DFT results

r2SCAN run on trigonal CuBe₂AlO₄ (space group P3̄m1), temperature: 300 finished: c-axis lattice thermal conductivity at 300 K from the Boltzmann transport equation with r2SCAN = 56.56 W/m·K
r²SCAN's bands fitted to HSE06's (with spin-orbit coupling) run on tetragonal KTlIn₂Se₄ (space group I422), temperature: 600, bands: hse06, carriers: electrons, doping: 19 finished: E_g used (HSE06+SOC) = 2.62 eV
HSE06 run on Tl3InSe4 (space group I-42m) finished: computed electronic band gap = 0.90 eV
r2SCAN run on CaYAlSi2 (space group Pnma) finished: modulus of rigidity = 60 GPa, elastic modulus = 144 GPa
r2SCAN run on cubic Li₃MgHf₁₂N₁₆ (space group Im3̄m) finished: computed electronic band gap = 0.00 eV
r2SCAN run on tetragonal NaFe₂As₂ (space group I4/mmm) finished: atomic volume = 19.4 Å^3/atom
HSE06 run on rhombohedral Cs₂Pd₃SnSe₆ (space group R3̄m) finished: computed E_g (direct) = 1.72 eV
r2SCAN run on rhombohedral Sn₄Bi (space group R3̄m), (112̄6)-oriented surface finished: E_vac − E_F = 4.28 eV